The reaction Hf(MeCp)2Me(OMe) → Hf(MeCp)2(OMe)* + Me* (Hf(MeCp)2Me(OMe) = methoxo(methyl)bis(methylcyclopentadienyl)hafnium) at a full inhibitor layer of butanethiol (bound by BuSH → C4H9S* + ½ H2; 6.1 per nm²) on bare tungsten(110) (surface cell area 1.48 nm², p = 10 Pa) was studied in transition-state theory on r²SCAN+rVV10 (remark: not checked against measurements; from a constrained structure, not a true saddle; with estimated vibrations), where its base-10 logarithm of the Arrhenius A factor for reaction from the adsorbed precursor state in s⁻¹ at 250 °C equals 9.7 and its log10[k(250 °C)/s⁻¹] for the adsorbed precursor state reacting equals -62.8.